[r2SCAN+rVV10] polar orthorhombic (Pca21) Hf₀.₅Zr₀.₅O₂ with Sr on 3.12% of the cation sites and compensating vacancies on 1.56% of the O sites, clamped to the polar phase's (111) plane at -3% biaxial strain, in its own lowest orientation, one quasi-random Zr16Hf15SrO63 cell (remark: not checked against measurements): relative energy with respect to the ferroelectric Pca2_1 film = -0.1 meV per formula unit
[r2SCAN+rVV10] polar orthorhombic Hf₀.₅Zr₀.₅O₂ (Pca2₁) with N on 3.12% of anion sites, charge-compensated by vacancies on 1.56% of O sites, clamped to the polar phase's (001) plane at -2% biaxial strain, in its own lowest orientation, one quasi-random Hf16Zr16O61N2 cell (remark: not checked against measurements): relative energy with respect to the ferroelectric Pca2_1 film = -26.7 meV per formula unit
[r2SCAN+rVV10] Hf₀.₅Zr₀.₅O₂ with the monoclinic P21/c structure and dual cation substitution by La (6.25%) and Ta (6.25%), clamped to the polar phase's (001) plane at +2% biaxial strain, in its own lowest orientation, one quasi-random Hf14Zr14La2Ta2O64 cell (remark: not checked against measurements): relative energy with respect to the ferroelectric Pca2_1 film = -51.7 meV per formula unit
[r2SCAN+rVV10] Gd-doped antipolar orthorhombic Pbca HfO₂ with 6.25% Gd on the cation sites and 1.56% charge-compensating O vacancies on the O sites, clamped to the polar phase's (001) plane at 0% biaxial strain, in its own lowest orientation, one quasi-random Hf30Gd2O63 cell (remark: not checked against measurements): relative energy with respect to the ferroelectric Pca2_1 film = -15.5 meV per formula unit
[HSE06 on r2SCAN+rVV10 geometries] antipolar orthorhombic (Pbca) Hf0.5Zr0.5O2 with Ca on 6.25% of the cation sites and compensating vacancies on 3.12% of the O sites, clamped to the polar phase's (111) plane at -2% biaxial strain, in its own lowest orientation, one quasi-random Hf15Zr15Ca2O62 cell (remark: not checked against measurements): relative energy with respect to the ferroelectric Pca2_1 film = -19.9 meV per formula unit
[r2SCAN] tetragonal (P42/nmc) ZrO2 with La on 6.25% of the cation sites and compensating vacancies on 1.56% of the O sites, clamped to the polar phase's (001) plane at 0% biaxial strain, in its own lowest orientation, one quasi-random Zr30La2O63 cell (remark: the same calculation in r2SCAN+rVV10 missed its lab check): relative energy with respect to the ferroelectric Pca2_1 film = 8.3 meV per formula unit
[HSE06 on r2SCAN+rVV10 geometries] polar orthorhombic (Pca21) HfO₂ with Al on 12.5% of the cation sites and compensating vacancies on 3.12% of the O sites, clamped to the polar phase's (001) plane at 0% biaxial strain, in its own lowest orientation, one quasi-random Hf28Al4O62 cell (remark: not checked against measurements; a more distorted form of the stress-free polar phase is lower): relative energy with respect to the ferroelectric Pca2_1 film = 0.0 meV per formula unit
[r2SCAN+rVV10] tetragonal (P42/nmc) Hf0.5Zr0.5O2 with Mg on 6.25% of the cation sites and compensating vacancies on 3.12% of the O sites, clamped to the polar phase's (111) plane at 0% biaxial strain, in its own lowest orientation, one quasi-random Hf15Zr15Mg2O62 cell (remark: this method missed its lab check; the tetragonal cell is distorted, and is tetragonal only on average): relative energy with respect to the ferroelectric Pca2_1 film = 4.2 meV per formula unit